Relaxed structures from a DFT study of As on Si's site at the Frank partial of vacancy type in Si (Fd-3m)

They can include metastable forms and reference structures, such as a clean host or a free molecule. Learned potentials proposed many of the starting structures, and made any amorphous part.

The defect in the dipole's cell (AsSi615, charge +1), relaxed in r2SCAN:
616
Lattice="21.269 -20.057 -2.2998 19.0102 20.057 1.6686 0 0 15.3992" pbc="T T T"
Si 31.866 -7.049 -0.557
Si 34.042 -6.046 -0.59
Si 34.053 -3.651 -0.614
Si 29.596 -3.144 -0.618
Si 36.287 -2.788 -0.623
Si 23 -13.384 -0.362
Si 23.029 -11.032 -0.366
Si 29.717 -10.591 -0.447
Si 25.258 -10.16 -0.395
Si 25.288 -7.801 -0.393
Si 20.733 -7.302 -0.356
Si 27.476 -6.793 -0.44
Si 20.718 -4.996 -0.351
Si 27.514 -4.409 -0.411
Si 22.921 -4.225 -0.352
Si 18.589 -1.135 -0.364
Si 18.444 -17.277 -0.339
Si 20.717 -16.524 -0.347
Si 20.745 -14.173 -0.341
Si 16.188 -13.324 -0.303
Si 16.199 -10.962 -0.295
Si 18.481 -10.344 -0.329
Si 18.493 -8.025 -0.336
Si 14.017 -6.883 -0.294
Si 14.032 -4.549 -0.33
Si 16.338 -4.171 -0.343
Si 22.736 -1.948 -0.298
Si 11.761 -9.718 -0.196
Si 11.728 -7.329 -0.164
Si 24.822 -1.087 -0.158
Si 7.361 -6.055 -0.085
Si 24.838 1.177 -0.126
Si 7.394 -3.636 -0.044
Si 9.662 -2.886 -0.048
Si 2.823 -0.381 0.042
Si 7.314 0.44 0.129
Si 27.116 1.398 0.057
Si 9.549 -0.347 0.241
Si 30.735 0.363 1.081
Si 32.971 -0.427 1.189
Si 30.737 -3.883 1.321
Si 32.918 -2.863 1.306
Si 13.176 -1.368 1.277
Si 39.708 -0.38 1.303
Si 37.461 0.396 1.279
Si 30.723 -6.315 1.367
Si 15.454 -1.137 1.435
Si 30.623 2.906 1.369
Si 32.893 3.654 1.365
Si 32.923 6.073 1.406
Si 26.373 -13.254 1.536
Si 26.4 -10.877 1.525
Si 28.578 -9.872 1.481
Si 28.615 -7.48 1.477
Si 24.122 -7.141 1.54
Si 26.306 -3.862 1.535
Si 15.428 1.128 1.532
Si 28.556 7.351 1.486
Si 28.523 9.739 1.517
Si 21.866 -17.287 1.575
Si 24.124 -16.488 1.568
Si 17.322 -14.125 1.613
Si 24.145 -14.125 1.56
Si 19.599 -13.424 1.588
Si 19.624 -11.085 1.59
Si 21.878 -10.317 1.564
Si 15.11 -10.097 1.638
Si 21.895 -7.985 1.564
Si 15.105 -7.753 1.625
Si 17.395 -7.244 1.592
Si 17.413 -4.946 1.582
Si 24.119 -4.814 1.56
Si 19.631 -4.228 1.579
Si 12.964 -3.656 1.594
Si 19.608 -1.922 1.566
Si 21.751 -1.147 1.635
Si 17.535 1.95 1.608
Si 26.267 6.906 1.615
Si 21.802 10.358 1.65
Si 24.083 10.979 1.616
Si 24.097 13.341 1.624
Si 12.836 -10.649 1.711
Si 26.083 -1.575 1.728
Si 21.697 1.152 1.68
Si 17.357 4.229 1.68
Si 23.947 4.189 1.662
Si 12.774 4.424 1.739
Si 26.251 4.572 1.654
Si 19.556 5.007 1.672
Si 19.548 7.314 1.677
Si 14.993 7.809 1.714
Si 21.787 8.04 1.657
Si 15.025 10.169 1.715
Si 17.254 11.043 1.686
Si 17.284 13.395 1.682
Si 19.539 14.186 1.662
Si 19.568 16.537 1.668
Si 21.841 17.291 1.66
Si 8.415 -7 1.823
Si 10.658 -6.371 1.786
Si 10.661 -3.952 1.835
Si 23.839 1.918 1.791
Si 12.803 6.802 1.753
Si 10.568 10.603 1.767
Si 3.98 -3.553 1.91
Si 6.25 -2.803 1.899
Si 3.998 2.801 1.943
Si 10.693 3.148 1.933
Si 6.233 3.663 1.935
Si 6.243 6.058 1.909
Si 8.421 7.06 1.877
Si 6.198 -0.389 2.029
Si 27.691 0.135 2.031
Si 3.962 0.408 1.979
Si 10.566 0.682 2.223
Si 29.726 -0.669 2.952
Si 12.604 -0.119 3.144
Si 34.085 0.405 3.141
Si 34.051 -3.65 3.235
Si 29.593 -3.135 3.238
Si 36.286 -2.788 3.226
Si 36.322 -0.394 3.19
Si 31.863 -7.047 3.292
Si 34.041 -6.045 3.26
Si 34.035 2.819 3.272
Si 36.305 3.568 3.261
Si 29.625 3.972 3.336
Si 31.87 7.019 3.348
Si 29.716 -10.588 3.401
Si 27.48 -6.79 3.416
Si 27.514 -4.412 3.433
Si 16.453 -1.902 3.379
Si 29.627 6.392 3.385
Si 18.444 -17.277 3.51
Si 20.717 -16.524 3.502
Si 20.745 -14.173 3.508
Si 23.001 -13.383 3.488
Si 16.188 -13.324 3.546
Si 23.03 -11.031 3.484
Si 18.481 -10.343 3.52
Si 25.258 -10.158 3.455
Si 18.495 -8.025 3.513
Si 25.291 -7.799 3.457
Si 20.734 -7.3 3.494
Si 20.724 -4.994 3.499
Si 14.033 -4.549 3.52
Si 16.338 -4.171 3.506
Si 22.924 -4.217 3.492
Si 18.596 -1.136 3.483
Si 18.543 1.163 3.534
Si 14.22 1.584 3.452
Si 25.178 7.772 3.546
Si 25.175 10.116 3.532
Si 27.448 10.669 3.46
Si 16.2 -10.961 3.555
Si 14.018 -6.883 3.556
Si 22.751 -1.939 3.564
Si 24.856 -1.112 3.641
Si 20.685 1.936 3.599
Si 27.323 3.677 3.577
Si 13.973 3.87 3.639
Si 20.651 4.242 3.592
Si 16.162 4.821 3.615
Si 22.868 4.961 3.588
Si 16.16 7.149 3.631
Si 22.89 7.259 3.577
Si 18.386 7.996 3.607
Si 18.405 10.328 3.606
Si 13.884 10.888 3.645
Si 20.659 11.098 3.58
Si 13.912 13.265 3.633
Si 20.685 13.437 3.582
Si 16.139 14.137 3.609
Si 22.962 14.14 3.557
Si 16.161 16.501 3.602
Si 18.418 17.3 3.595
Si 11.761 -9.718 3.654
Si 11.729 -7.329 3.685
Si 24.836 1.153 3.734
Si 11.667 7.497 3.691
Si 11.705 9.887 3.686
Si 7.361 -6.055 3.765
Si 7.394 -3.636 3.806
Si 9.662 -2.886 3.802
Si 9.561 6.328 3.801
Si 2.823 -0.381 3.892
Si 0.577 0.393 3.867
Si 27.112 1.388 3.894
Si 7.368 2.877 3.863
Si 9.549 3.896 3.851
Si 7.314 0.44 3.979
Si 9.549 -0.347 4.09
Si 30.74 0.366 4.931
Si 32.973 -0.426 5.041
Si 13.18 -1.368 5.126
Si 37.46 0.395 5.128
Si 30.723 -6.314 5.219
Si 30.738 -3.883 5.169
Si 32.918 -2.863 5.157
Si 39.707 -0.379 5.152
Si 30.624 2.906 5.219
Si 32.893 3.655 5.214
Si 28.579 -9.874 5.334
Si 28.618 -7.484 5.328
Si 15.459 -1.138 5.284
Si 32.924 6.073 5.256
Si 28.556 7.35 5.335
Si 21.866 -17.287 5.425
Si 24.124 -16.488 5.418
Si 24.145 -14.125 5.41
Si 19.599 -13.423 5.438
Si 26.373 -13.253 5.386
Si 19.624 -11.085 5.44
Si 26.4 -10.877 5.374
Si 21.878 -10.316 5.414
Si 21.896 -7.984 5.413
Si 17.395 -7.244 5.441
Si 24.123 -7.138 5.388
Si 17.414 -4.947 5.431
Si 24.123 -4.811 5.404
Si 19.632 -4.228 5.426
Si 26.31 -3.857 5.379
Si 12.965 -3.656 5.443
Si 19.605 -1.923 5.419
Si 15.43 1.127 5.38
Si 28.524 9.738 5.367
Si 17.322 -14.125 5.463
Si 15.11 -10.098 5.488
Si 15.105 -7.753 5.475
Si 21.746 -1.149 5.484
Si 21.695 1.151 5.533
Si 17.538 1.949 5.455
Si 17.358 4.228 5.529
Si 23.947 4.187 5.513
Si 26.251 4.568 5.5
Si 19.558 5.005 5.521
Si 26.268 6.903 5.464
Si 19.549 7.312 5.526
Si 21.788 8.037 5.506
Si 21.803 10.356 5.499
Si 17.253 11.043 5.535
Si 24.084 10.978 5.465
Si 24.097 13.34 5.474
Si 17.283 13.395 5.531
Si 19.539 14.187 5.511
Si 19.568 16.537 5.517
Si 21.841 17.291 5.51
Si 12.836 -10.649 5.56
Si 10.658 -6.371 5.635
Si 26.072 -1.57 5.569
Si 23.836 1.917 5.636
Si 12.774 4.424 5.589
Si 12.802 6.802 5.603
Si 14.992 7.809 5.564
Si 15.025 10.169 5.564
Si 10.567 10.604 5.616
Si 8.415 -7 5.673
Si 10.661 -3.952 5.685
Si 6.25 -2.803 5.748
Si 8.42 7.062 5.726
Si 3.98 -3.553 5.759
Si 3.961 0.408 5.829
Si 3.998 2.802 5.793
Si 10.693 3.149 5.782
Si 6.233 3.663 5.784
Si 6.243 6.058 5.759
Si 6.198 -0.389 5.878
Si 27.687 0.133 5.871
Si 10.567 0.682 6.072
Si 29.722 -0.667 6.797
Si 36.323 -0.394 7.041
Si 12.605 -0.118 6.992
Si 34.088 0.405 6.991
Si 31.864 -7.047 7.142
Si 34.041 -6.045 7.111
Si 34.052 -3.65 7.085
Si 29.593 -3.133 7.086
Si 36.286 -2.788 7.077
Si 34.035 2.819 7.122
Si 36.305 3.568 7.111
Si 16.452 -1.902 7.231
Si 29.626 3.972 7.185
Si 29.627 6.392 7.234
Si 31.87 7.019 7.197
Si 23.001 -13.383 7.338
Si 23.03 -11.031 7.334
Si 29.716 -10.588 7.254
Si 25.258 -10.158 7.305
Si 25.291 -7.799 7.304
Si 20.734 -7.301 7.342
Si 27.48 -6.79 7.265
Si 20.724 -4.994 7.347
Si 27.515 -4.412 7.275
Si 22.924 -4.218 7.336
Si 18.595 -1.136 7.335
Si 14.221 1.584 7.3
Si 27.448 10.668 7.309
Si 18.443 -17.277 7.36
Si 20.717 -16.523 7.353
Si 20.745 -14.173 7.358
Si 16.188 -13.324 7.396
Si 16.199 -10.962 7.404
Si 18.481 -10.343 7.37
Si 18.495 -8.025 7.363
Si 14.017 -6.884 7.405
Si 14.033 -4.549 7.37
Si 16.338 -4.171 7.355
Si 22.751 -1.939 7.412
Si 18.54 1.163 7.386
Si 20.681 1.936 7.448
Si 27.323 3.676 7.425
Si 20.651 4.242 7.443
Si 22.868 4.96 7.437
Si 22.889 7.259 7.428
Si 25.178 7.77 7.394
Si 25.175 10.115 7.382
Si 20.659 11.098 7.429
Si 20.685 13.437 7.431
Si 22.962 14.14 7.407
Si 18.418 17.3 7.445
Si 11.761 -9.718 7.503
Si 11.728 -7.33 7.535
Si 24.856 -1.112 7.487
Si 13.973 3.87 7.488
Si 16.162 4.821 7.464
Si 16.16 7.149 7.48
Si 11.667 7.498 7.54
Si 18.386 7.996 7.455
Si 11.704 9.888 7.535
Si 18.405 10.328 7.455
Si 13.884 10.889 7.494
Si 13.911 13.266 7.483
Si 16.138 14.138 7.459
Si 16.16 16.501 7.451
Si 7.361 -6.055 7.614
Si 24.836 1.152 7.58
Si 7.394 -3.636 7.656
Si 9.662 -2.886 7.651
Si 2.822 -0.381 7.742
Si 0.575 0.393 7.717
Si 27.112 1.387 7.735
Si 7.368 2.877 7.712
Si 9.548 3.897 7.7
Si 9.56 6.33 7.65
Si 7.314 0.44 7.829
Si 9.549 -0.347 7.94
Si 30.741 0.366 8.776
Si 32.973 -0.426 8.89
Si 30.738 -3.883 9.016
Si 32.918 -2.862 9.007
Si 13.176 -1.368 8.975
Si 39.707 -0.38 9.003
Si 37.46 0.396 8.979
Si 30.723 -6.314 9.069
Si 15.454 -1.137 9.133
Si 30.624 2.905 9.066
Si 32.893 3.655 9.064
Si 32.924 6.073 9.105
Si 26.373 -13.253 9.236
Si 26.4 -10.876 9.224
Si 28.578 -9.871 9.186
Si 28.615 -7.478 9.18
Si 24.122 -7.141 9.236
Si 24.119 -4.814 9.248
Si 26.307 -3.864 9.221
Si 15.428 1.128 9.23
Si 28.555 7.349 9.184
Si 28.523 9.738 9.216
Si 21.866 -17.287 9.275
Si 24.124 -16.488 9.268
Si 17.322 -14.125 9.313
Si 24.145 -14.125 9.26
Si 19.599 -13.424 9.288
Si 19.624 -11.085 9.29
Si 21.878 -10.317 9.263
Si 15.109 -10.098 9.337
Si 21.895 -7.985 9.262
Si 15.104 -7.754 9.325
Si 17.394 -7.245 9.291
Si 17.413 -4.947 9.281
Si 19.631 -4.228 9.274
Si 12.965 -3.656 9.293
Si 19.605 -1.923 9.271
Si 21.749 -1.148 9.332
Si 17.535 1.951 9.305
Si 26.251 4.567 9.348
Si 26.267 6.902 9.314
Si 21.802 10.358 9.349
Si 24.083 10.978 9.314
Si 24.097 13.341 9.323
Si 12.835 -10.65 9.41
Si 26.087 -1.576 9.408
Si 21.691 1.151 9.384
Si 17.356 4.229 9.379
Si 23.947 4.188 9.363
Si 12.774 4.424 9.438
Si 19.556 5.007 9.369
Si 19.548 7.314 9.376
Si 14.992 7.809 9.413
Si 21.787 8.04 9.354
Si 15.025 10.169 9.414
Si 17.253 11.043 9.385
Si 17.283 13.396 9.381
Si 19.539 14.187 9.361
Si 19.567 16.537 9.367
Si 21.84 17.292 9.359
Si 8.415 -7 9.522
Si 10.658 -6.372 9.485
Si 10.661 -3.952 9.534
Si 23.832 1.916 9.478
Si 12.803 6.802 9.452
Si 10.567 10.605 9.467
Si 3.98 -3.553 9.609
Si 6.25 -2.803 9.598
Si 3.998 2.802 9.643
Si 10.693 3.149 9.632
Si 6.233 3.663 9.634
Si 6.243 6.058 9.609
Si 8.42 7.062 9.578
Si 6.198 -0.389 9.728
Si 27.696 0.132 9.712
Si 3.961 0.408 9.678
Si 10.566 0.682 9.922
Si 29.728 -0.664 10.647
Si 12.604 -0.118 10.843
Si 34.084 0.405 10.842
Si 34.053 -3.65 10.934
Si 29.6 -3.129 10.937
Si 36.287 -2.788 10.927
Si 36.321 -0.394 10.892
Si 31.866 -7.049 10.991
Si 34.042 -6.045 10.96
Si 34.034 2.819 10.972
Si 36.305 3.568 10.961
Si 29.626 3.97 11.033
Si 31.87 7.018 11.047
Si 29.718 -10.591 11.102
Si 27.476 -6.788 11.122
Si 27.517 -4.401 11.119
Si 16.447 -1.902 11.079
Si 29.625 6.392 11.084
Si 18.444 -17.277 11.21
Si 20.717 -16.524 11.202
Si 20.745 -14.173 11.208
Si 23.001 -13.384 11.188
Si 16.188 -13.324 11.246
Si 23.029 -11.031 11.183
Si 18.481 -10.344 11.22
Si 25.258 -10.16 11.155
Si 18.493 -8.025 11.213
Si 25.289 -7.799 11.153
Si 20.733 -7.302 11.191
Si 20.718 -4.996 11.197
Si 14.032 -4.549 11.22
Si 16.338 -4.171 11.205
Si 22.92 -4.226 11.18
Si 18.588 -1.135 11.183
Si 18.537 1.164 11.235
Si 14.22 1.585 11.15
Si 25.177 7.772 11.243
Si 25.174 10.117 11.231
Si 27.447 10.668 11.159
Si 16.199 -10.962 11.254
Si 14.017 -6.884 11.255
Si 22.733 -1.95 11.272
Si 24.827 -1.09 11.29
Si 20.677 1.939 11.297
Si 27.322 3.682 11.279
Si 13.973 3.871 11.338
Si 20.648 4.245 11.291
Si 16.161 4.822 11.314
Si 22.865 4.965 11.284
Si 16.159 7.149 11.33
Si 22.888 7.262 11.277
Si 18.386 7.996 11.305
Si 18.405 10.329 11.305
Si 13.884 10.888 11.344
Si 20.658 11.099 11.279
Si 13.912 13.265 11.332
Si 20.685 13.437 11.281
Si 16.139 14.137 11.309
Si 22.962 14.14 11.256
Si 16.161 16.501 11.301
Si 18.418 17.3 11.295
Si 11.761 -9.718 11.353
Si 11.728 -7.33 11.385
Si 24.827 1.171 11.435
Si 11.668 7.497 11.39
Si 11.705 9.887 11.384
Si 7.361 -6.055 11.464
Si 7.394 -3.636 11.506
Si 9.662 -2.886 11.501
Si 9.562 6.328 11.5
Si 2.823 -0.381 11.591
Si 0.577 0.393 11.567
Si 27.106 1.386 11.567
Si 7.368 2.877 11.562
Si 9.549 3.896 11.55
Si 7.314 0.44 11.679
Si 9.549 -0.347 11.79
Si 30.738 0.367 12.628
Si 32.972 -0.425 12.744
Si 13.176 -1.368 12.826
Si 37.461 0.396 12.828
Si 30.726 -6.318 12.917
Si 30.742 -3.888 12.865
Si 32.92 -2.864 12.857
Si 39.708 -0.38 12.852
Si 30.623 2.912 12.92
Si 32.894 3.655 12.915
Si 28.579 -9.877 13.033
Si 28.619 -7.486 13.027
Si 15.454 -1.137 12.984
Si 32.923 6.074 12.956
Si 28.555 7.35 13.034
Si 21.866 -17.287 13.124
Si 24.124 -16.488 13.118
Si 24.145 -14.125 13.11
Si 19.599 -13.424 13.138
Si 26.373 -13.254 13.086
Si 19.623 -11.085 13.139
Si 26.4 -10.877 13.074
Si 21.878 -10.318 13.113
Si 21.892 -7.985 13.112
Si 17.394 -7.245 13.141
Si 24.123 -7.149 13.088
Si 17.412 -4.947 13.131
Si 24.095 -4.82 13.104
Si 19.63 -4.229 13.126
Si 26.301 -3.913 13.08
Si 12.964 -3.656 13.143
Si 19.594 -1.923 13.118
Si 15.427 1.128 13.081
Si 28.523 9.739 13.066
Si 17.322 -14.125 13.163
Si 15.109 -10.098 13.187
Si 15.104 -7.753 13.175
Si 21.733 -1.142 13.183
Si 21.685 1.157 13.233
Si 17.534 1.951 13.156
Si 17.356 4.23 13.229
Si 23.943 4.198 13.211
Si 26.248 4.572 13.199
Si 19.555 5.008 13.22
Si 26.266 6.907 13.163
Si 19.548 7.314 13.226
Si 21.786 8.04 13.205
Si 21.802 10.358 13.199
Si 17.253 11.043 13.235
Si 24.083 10.979 13.165
Si 24.097 13.341 13.173
Si 17.284 13.395 13.231
Si 19.539 14.186 13.211
Si 19.568 16.537 13.217
Si 21.841 17.291 13.209
Si 12.836 -10.649 13.26
Si 10.658 -6.371 13.335
As 26.057 -1.565 13.273
Si 23.824 1.929 13.335
Si 12.774 4.424 13.288
Si 12.803 6.802 13.302
Si 14.993 7.809 13.263
Si 15.025 10.169 13.264
Si 10.568 10.603 13.316
Si 8.415 -7 13.372
Si 10.661 -3.952 13.384
Si 6.25 -2.803 13.448
Si 8.421 7.06 13.426
Si 3.98 -3.553 13.459
Si 3.962 0.408 13.528
Si 3.998 2.801 13.493
Si 10.693 3.149 13.482
Si 6.233 3.662 13.484
Si 6.244 6.058 13.458
Si 6.198 -0.389 13.578
Si 27.72 0.204 13.572
Si 10.566 0.682 13.772
Si 29.725 -0.681 14.494
Si 36.324 -0.394 14.741
Si 12.604 -0.118 14.693
Si 34.089 0.405 14.693
Si 34.036 2.819 14.822
Si 36.306 3.568 14.81
Si 16.448 -1.902 14.93
Si 29.625 3.975 14.887
Si 29.625 6.395 14.935
Si 31.87 7.019 14.897
Si 14.22 1.585 15.001
Si 27.447 10.669 15.009
Si 18.537 1.164 15.086
Si 27.32 3.69 15.126
Si 20.649 4.245 15.142
Si 22.866 4.965 15.139
Si 22.888 7.263 15.128
Si 25.177 7.772 15.095
Si 25.174 10.117 15.082
Si 20.659 11.098 15.129
Si 20.685 13.437 15.131
Si 22.962 14.14 15.107
Si 18.419 17.3 15.145
Si 20.678 1.94 15.151
Si 13.973 3.87 15.189
Si 16.161 4.822 15.165
Si 16.159 7.149 15.181
Si 11.668 7.497 15.24
Si 18.386 7.996 15.156
Si 11.705 9.887 15.235
Si 18.405 10.329 15.155
Si 13.885 10.888 15.194
Si 13.913 13.265 15.182
Si 16.14 14.137 15.159
Si 16.161 16.5 15.151
Si 9.562 6.327 15.35
Si 0.577 0.393 15.417
Si 7.368 2.877 15.412
Si 9.549 3.896 15.4
